r2SCAN meta-GGA predicts that Fe₃Pt [P4/mmm] has a magnetic moment per atom of 2.32 μB per atom. Measurements on Fe3Pt (Cu3Au (L1_2) type, ordered, Pm-3m) find a saturation moment per atom of 2.2 μB (extrapolated to 0 K, magnetization).
DFT (PBE) gives Sb2O3 [Pccn] a magnetic moment per atom of 0.00 μB per atom.
r2SCAN+rVV10 gives Be₁₃Sb [Fm3̄c] a magnetic moment per atom of 0.00 μB per atom.
DFT (PBE) gives Ce₂TiN₃ [Immm] a magnetic moment per atom of 0.05 μB per atom.
DFT (PBE) predicts that dilithium manganese silicate [Pc] has a magnetic moment per atom of 0.00 μB per atom.
r2SCAN meta-GGA gives RaNbO₃ [Pm3̄m] a magnetic moment per atom of 0.00 μB per atom.
HSE06 hybrid DFT predicts that NiMnF₄ [P4̄2₁m] has a magnetic moment per atom of 0.00 μB per atom.
r2SCAN+rVV10 gives SrMg(BF₄)F₃ [P2₁/m] a magnetic moment per atom of 0.00 μB per atom.
r2SCAN+rVV10 predicts that TlPrHgTe₃ [P6₃mc] (remark: 4f moments left out) has a magnetic moment per atom of 0.00 μB per atom.
r2SCAN+rVV10 predicts that Lu₂Y₃P₄ [R3̄m] has a magnetic moment per atom of 0.00 μB per atom.
DFT (PBE) gives YPtSn [P6̄2m] a magnetic moment per atom of 0.00 μB per atom.
r2SCAN meta-GGA gives quadruple perovskite CaCu₃Fe₄O₁₂ [Im3̄] a magnetic moment per atom of 0.65 μB per atom.
r2SCAN+rVV10 predicts that CrVO4-type VPO4 [Cmcm] has a magnetic moment per atom of 0.00 μB per atom.
r2SCAN meta-GGA gives Lu₂CdTiO₆ [Cm] a magnetic moment per atom of 0.00 μB per atom.
DFT (PBEsol) predicts that Pr₂Lu₄O₉ [Cm] (remark: 4f moments left out) has a magnetic moment per atom of 0.00 μB per atom.
r2SCAN meta-GGA gives LiMnGe₂O₆ [C2/c] (remark: the magnetic order is undecided) a magnetic moment per atom of 0.40 μB per atom.